CaVAsO$_{6}$ (No. 8) / PBE0 / calculated band gap: 4.7 eV
chalcopyrite LiInTe$_{2}$ / PBE0@PBE / calculated band gap: 2.9 eV; vs expt.: band gap 1.5 eV (tetragonal, direct)
LiF, at 6 GPa / GW (G0W0@PBE) / calculated band gap: 14.3 eV; vs expt.: LiF (Fm-3m) at ambient pressure: band gap 13.7 eV (single crystal, optical absorption)
cubic HgF$_{2}$ / HSE06@PBE / calculated band gap: 3.0 eV